PBEsol+D3(BJ) gives MgCdZn8Se10 (space group Pm, no. 6) a harmonic mean of the directional hole effective masses of 0.291 m0.